According to PET-OMat-S (machine-learned potential), ordered Ta₀.₅Nb₀.₅C (P6̄m2, #187) has a bulk modulus K of 286 GPa.

According to LDA, Au2PdPbO4 (I-4m2) (remark: doubtful: it includes the strain energy of another functional's geometry) has an E_form of -0.3 eV atom⁻¹.